First-principles data

## BaSrTi2O6 (BST 50/50) (space group Imm2)
PBEsol results
average volume per atom: 12.3 Å³ per atom

## Sc2InAlN4 (space group Pmmm), (001) in-plane biaxial strain of +0.75%
PET-OMat-S (machine-learned potential) results
average volume per atom: 11.3 Å³ per atom

## IrCoAl2 (space group P4/mmm)
CHGNet 0.3.0 (machine-learned potential) results
average volume per atom: 12.7 Å³ per atom

## TiNb (space group Cmmm)
SevenNet-l3i5 (machine-learned potential) results
average volume per atom: 17.7 Å³ per atom